Calculated properties

formula & symmetry & case & functional & remark & result \\
\hline
Mo & Im-3m & ordered alloy with iridium at a site fraction x = 1/16 on the molybdenum sublattice, Mo$_{15}$Ir cell in Pm-3m, no net charge, uniaxial-stress tension in [100], other stress components zero & r2SCAN & - & transverse strain along [010] at 1% tensile strain -0.3 %; transverse strain along [010] at 2.5% tensile strain -0.7 %; transverse strain along [010] at 5% tensile strain -1.3 %; transverse strain along [010] at 7.5% tensile strain -2.0 %; transverse strain along [010] at 10% tensile strain -2.8 %; transverse strain along [010] at 11.2% tensile strain -3.2 % \\
RhSi & Pnma & Cu at an interstitial site & PBEsol on r2SCAN geometries & not checked against measurements & heat of solution of Cu from bulk copper 2.00 eV \\
step HCHO* → HCO* + H* on DMBD-precovered Ru(0001) (1.3 DMBD/nm²) & - & 1.59 nm² cell, dmbd: 2,3-dimethylbutadiene & optB88-vdW//rev-vdW-DF2 & the same calculation in rev-vdW-DF2 missed its lab check on clean surfaces' barriers; the clean surface's cell may differ in width & transition-state destabilization relative to the clean surface, both energies referenced to the gas (positive = less stable) -0.07 eV \\
IrO$_{2}$ & P4$_{2}$/mnm & N at a vacancy trap on the Ir sublattice, 1-fold O-coordinated N, matrix O moved away from the lattice positions & r2SCAN & not checked against measurements & ZPE-uncorrected E$_{bind}$(N_i–vacancy) with attraction taken as positive 2.78 eV; E$_{bind}$(N_i–vacancy) incl. ZPE (attraction positive) 2.76 eV \\
cleavage of the indium-nitrogen (In-N) bond of the InN model cluster InCl$_{2}$(H$_{2}$O)-NHIn(OH)$_{2}$(H$_{2}$O) by H$_{2}$O$_{2}$ in water, the O-O bond of H$_{2}$O$_{2}$ remaining whole & - & 3 additional explicit H₂O, etchant at 1 mol L⁻¹, path starting with binding of the new group at the metal center & ωB97M-V/SMD//B3LYP-D4 & this method missed its lab check; includes the metal's uptake of water; the metal may hold too few waters; forms with a further bridge, which can be much lower, were left out & ΔE$_{el}$(separated reactants → reactant complex) -100.6 kJ mol⁻¹; relative electronic energy of TS1 (In–O formation and H transfer, separated reactants set to zero) -76.9 kJ mol⁻¹; electronic energy change from separated reactants to the intermediate in which the metal has gained a ligand other than water and the bond is still intact -95.6 kJ mol⁻¹; electronic energy of the second transition state (In–N bond breaking with 2 hydrogen transfers) with respect to the isolated reactants -29.5 kJ mol⁻¹; E$_{elec}$(PC) rel. to isolated reactants -117.2 kJ mol⁻¹ \\
product complex of the gas-phase abstraction Co(tmeda)Cl2 + NH2 → Co(CH3N(CH2)CH2CH2N(CH3)CH3)Cl2 + NH3 & - & triplet; tmeda: tetramethylethylenediamine & r2SCAN-D4//ωB97X-D3(BJ) & not checked against measurements; spin-contaminated & 298 K enthalpy referenced to the isolated reactants -158.1 kJ mol⁻¹ \\
Mo_Si substitutional defect at the (114) symmetric [1-10]-tilt grain boundary in C11b WSi$_{2}$ & - & A = 0.82 nm² per solute & PBEsol & not checked against measurements; the fracture surfaces are metastable & solute-induced change in the work of separation per solute atom in the Rice-Wang model, lowest-energy site on either fracture surface (negative = embrittling) 0.17 eV \\
HfO2/SiO2 on Si(110) & - & Hf atom (bonded to 7 O at 1.99 to 2.38 Å; 1.9 Å from the defect's centre; 5.1 Å into the amorphous HfO2 from the SiO2/HfO2 interface nearest the channel's lower face) at an O vacancy (charge +2; 4.8 Å into the amorphous HfO2 from the SiO2/HfO2 interface nearest the channel's upper face) in a stack & HSE06 ΔSCF & atoms' shifts narrowly missed their lab check; one small model of the interface; includes a wider rearrangement of the stack; without the defect, a final state kept from drawing electrons into an empty level; a final state kept from drawing electrons into an empty level; the frozen core made Hf's shifts 21% too large in test molecules & Hf 4f core-level shift relative to the same atom in the defect-free structure 0.56 eV \\
zircon (ZrSiO$_{4}$) & - & Si-site C & HSE06 & the carriers may be the host's own; a charge may not be stable; the host's gap may be too narrow & charge-state transition level (+/2+) referenced to the VBM 0.74 eV; charge-state transition level (+/2+) under the CBM 5.72 eV \\
gaseous TeO2Cl & - & name: chlorodioxotellurium & binary-encounter-Bethe (BEB) theory on G0W0 levels//ωB97X-D3(BJ) & not checked against measurements & electron-impact TICS at 100 eV 10.3 Å²; electron-impact TICS at 200 eV 8.37 Å²; electron-impact TICS at 500 eV 4.98 Å²; electron-impact TICS at 1000 eV 3.03 Å² \\
SeMoS/SMoSe bilayer of Janus MoSSe in the AbA BcB configuration & - & -4% in-plane biaxial strain, sites labeled bottom to top, uppercase for anions and lowercase for cations & optB86b-vdW & not checked against measurements; sensitive to the choice of valence shells & vertical distance between the nearest atomic planes of adjacent layers 3.060 Å \\
clean Ir(111) surface & - & band of the Si-H stretch of SiH bonded to three Ir (one mode per cell) at the reacting site after the step SiH2Cl* → SiH2* + Cl* (earlier: SiH2Cl2 dissociates at its bond to Cl), A$_{cell}$ = 1.0 nm² & PBEsol & not checked against measurements; one H had left the Si atom beforehand, which the equation doesn't show; the product may have lower forms & IR intensity per cell from the dynamic dipole normal to the surface 20 km/mol \\
4 ML MoSe$_{2}$ film with layer sequence (AbA)(BcB)(CaC)(AcA) & - & stacking listed bottom to top, anions in uppercase & rev-vdW-DF2 & not checked against measurements; sensitive to the choice of valence shells & areal binding energy per interlayer interface 22.74 meV/Å² \\
polar-oriented GaN with SiO$_{2}$ overlayers & - & Si atom (bonded to 4 O at 1.57 to 2.04 Å; 4.3 Å from the defect's centre; 2.5 Å into the amorphous SiO2 from the interface at the Ga face (0001) of GaN) at an O vacancy with added H (charge +3; 1.6 Å into the amorphous SiO2 from the interface at the Ga face (0001) of GaN) in a stack & PBEsol ΔSCF on HSE06 geometries & atoms' shifts narrowly missed their lab check; one small model of the interface; atoms move off their sites; the passivant doesn't stay bonded at the defect; a final state kept from drawing electrons into an empty level; the frozen core made Si's shifts 12% too large in test molecules & core-level shift (CLS) of Si 2p from its mean binding energy inside the pristine (defect-free) amorphous SiO$_{2}$ 1.63 eV; Si 2p initial-state shift with respect to the average binding energy in the interior of the amorphous SiO$_{2}$ without the defect 2.08 eV; final-state term in ΔE$_{B}$(Si 2p), taking the interior mean of the defect-free amorphous SiO$_{2}$ as zero -0.45 eV \\
gaseous N2F4 & - & name: tetrafluorohydrazine & binary-encounter-Bethe (BEB) theory on G0W0 levels//ωB97X-D3(BJ) & this method missed its lab check & total electron ionization (EI) cross-section maximum 7.86 Å² \\
R3m InGaZnO$_{4}$ with 25% of the Zn atoms replaced by Sn (3.1×10²¹ cm⁻³) & - & gallium and zinc occupying different crystal layers, neutral dopant superlattice, r2SCAN cell parameters of the undoped host, site symmetry m (C$_{s}$), SOC excluded & HSE06 on r2SCAN geometries & not checked against measurements; the host is distorted throughout the cell; another form is close in energy, and other methods may prefer it & computed gap between occupied and unoccupied bands of the doped supercell at the sampled k-points 1.327 eV \\
gas-phase reaction NiCl2(NH3) → NiCl2 + NH3 & - & - & CCSD(T)//PBE0-D3(BJ) & the program warned about an electronic state & enthalpy of bond dissociation at 298 K 118.4 kJ mol⁻¹ \\
Si & Fd-3m & substitutional Cd on the Si site at the Lomer dislocation core, Burgers vector 1/2⟨110⟩, line along ⟨110⟩, glide plane (001), core structure: 5/7 ring, one defect per 15.4 Å of line & r2SCAN & the crystal between the cell's cores is strongly sheared & Cd nearest-neighbour distance at the dislocation core (q = -1) 2.63 Å; Löwdin Q(Cd), core site, charge state -1 1.21 e; Hirshfeld μ(Cd), core site, charge state -1 0.13 μB; separation between the most favourable binding site and the centre of the dislocation core in charge state -1 2.9 Å; ΔV/V (Voronoi) of its most favorable site in the clean core (q = -1) 20.7 % \\
isolated Al adatom at the B-type step (triangular microfacet) on Hf(0001) & - & - & RPBE & - & E(step foot) − E(terrace) -0.665 eV \\
cubic diamond (C) & - & defect pair of O on a lattice site and O on a lattice site, spin-1/2 center with charge +1, near-Cs symmetry & r2SCAN on HSE06 geometries & - & combined contribution of all carbon atoms to the net spin magnetisation 0.90 electrons; combined contribution of all oxygen atoms to the net spin magnetisation 0.10 electrons \\
Ta2C & P-3m1 & Cl migration by the interstitial mechanism, at rest Cl takes a site of C and pushes that atom out & r2SCAN+rVV10 on rescaled r2SCAN geometries & not checked against measurements; the lowest interstitial has a host atom off its site, which may take a high barrier to reach; in the undisturbed crystal it would dissolve less, bind to vacancies more strongly and perhaps move faster; one hop wasn't confirmed by a DFT saddle, so a barrier may be higher; reaching this path from the most stable site may cost more & migration energy for three-dimensional diffusion excluding zero-point energy 3.77 eV; ZPE-corrected 3D migration barrier (ZPE from r2SCAN) 3.76 eV \\
Ir(acac)(cod) + SiHCl$_{3}$ → Ir(SiCl$_{3}$)(cod) + Hacac (gas phase) & - & Hacac: acetylacetone (enol), acac: acetylacetonate, cod: 1,5-cyclooctadiene & ωB97X-D3(BJ) & an atom bridges the metal and another atom in the product & ΔS$_{rxn}$ at 298 K and 1 bar 35.1 J/(mol K); zero-point energy correction to the reaction enthalpy 1.9 kJ mol⁻¹ \\
rutile TiO$_{2}$ & P4$_{2}$/mnm & Ti-site Mo, charge 0, spin 1, about C2h symmetry, nucleus: Mo with 6 O at 1.97 to 2.05 Å, part of the defect and with the most spin & HSE06 & not checked against measurements & molybdenum-95 NQCC 4.52 MHz; asymmetry parameter η 0.11 \\
In-Zn-O in the amorphous phase (In:Zn at. ratio 1:3) & - & O atom (of a hydroxyl; neighbours Zn at 1.92 Å (which has 4 O), Zn at 2.13 Å (4 O); H at 0.967 Å; 0.97 Å from the defect) at interstitial H (charge -1; as a hydroxyl; nearest metals Zn at 2.5 Å, Zn at 2.6 Å, Zn at 2.7 Å, Zn at 2.7 Å and In at 2.9 Å) & HSE06 ΔSCF on r2SCAN geometries & a learned potential made the glass; it may ionize in a larger cell; metals trap two of the electrons, and in HSE06 such forms are almost never as stable as charge +1; includes a lasting rearrangement of the glass; without the cell's charged background, about 0.2 eV higher per unit of positive charge & oxygen 1s core-level binding energy minus its mean value in the film without defects 0.55 eV \\
ferroelectric orthorhombic HfO$_{2}$ & - & defect pair of Hf-site La and O-site F, charge -1, spin 1/2, on the O site with 3 Hf at a mean 2.10 Å, about C1 symmetry, nucleus: Hf with 7 O at 2.06 to 2.22 Å, 3.36 Å from the atom with the most spin & HSE06 & hardly checked against measurements for such a metal; this charge is never the stable one; the electron may be partly the host's own; the orbital term is left out, and may be large; the isotropic part lacks core polarization & ¹⁷⁷Hf A-tensor eigenvalue of smallest magnitude 27.4 MHz; intermediate-magnitude principal value of the ¹⁷⁷Hf hyperfine tensor 29.3 MHz; ¹⁷⁷Hf A-tensor eigenvalue of largest magnitude 30.8 MHz \\
O adsorbed on clean Au(111), coverage 27.5 nm⁻² & - & A = 0.87 nm² per surface cell & r2SCAN+rVV10 & a rebuilt layer, which a real surface needn't reach; from a provisional projection & average O-Au ICOHP for added O bonded to 3 Au (at least one of them more than 0.6 Å above the O) -2.93 eV; average O-Au bond order (ICOBI) for added O bonded to 3 Au (at least one of them more than 0.6 Å above the O) 0.39 \\
RuTi & Pm-3m & F hopping between interstitial positions & r2SCAN & not checked against measurements & migration energy for three-dimensional diffusion excluding zero-point energy 0.64 eV; 3D migration energy barrier E$_{m}$ with zero-point correction 0.64 eV \\
O vacancy plus added SH near the interface between amorphous SiO$_{2}$ and the amorphous InGaZnO$_{4}$ beneath it & - & at a depth of 0.8 Å in amorphous InGaZnO$_{4}$ from interface 1 & TASK & one site in one model; shallow levels aren't counted; the passivant doesn't stay bonded at the defect; includes a wider rearrangement of the stack; a more oxidized form may be more stable & stable charge state q at E$_{F}$ = E$_{V}$ (amorphous InGaZnO$_{4}$) 6 e; stable charge state at the CBM of amorphous InGaZnO$_{4}$ 1 e \\
C$_{2}$H$_{5}$* → CH$_{3}$* + CH$_{2}$* on the Si-terminated HfSi(210) surface (b < c < a) & - & - & optB88-vdW//rev-vdW-DF2 & not checked against measurements & reaction energy for separately adsorbed reactants and products -0.01 eV \\
an extra Ni atom in amorphous In2O3 & - & charge +2, mean over cells' lowest sites & r2SCAN & a learned potential made the glass; charge or spin leaves the guest in some cells; an electronic state is unsure & Bader charge of Ni 1.29 e; total spin magnetic moment 1 μB \\
adsorbed Al(CH$_{3}$)$_{3}$I splitting into adsorbed Al(CH$_{3}$)$_{2}$I and CH$_{3}$ on the η2-CuAl(001) slab (Al/Cu-terminated, axes b < c < a) & - & - & optB88-vdW//rev-vdW-DF2 & the same calculation in rev-vdW-DF2 missed its lab check & E$_{TS}$ − E$_{IS}$, with the adsorbed reactant as initial state 0.33 eV \\
amorphous Ta2O5 & - & one triplet O2 molecule, at one cell's bottleneck, in a ring of 6 Ta and 6 O atoms, centred 1.67 Å from the nearest atom of the undisturbed glass, closest contact O to O 2.32 Å & PBE0-D3(BJ) on r2SCAN+rVV10 geometries & not checked against measurements; a learned potential made the glass; bonds of the glass change; the search can miss sites where the gas takes an electron or reacts & E$_{a}$ for permeation (highest transition state on the easiest route through the glass vs. the free gas) 2.43 eV; percolation barrier for diffusion through the glass, measured from the deepest site 2.23 eV \\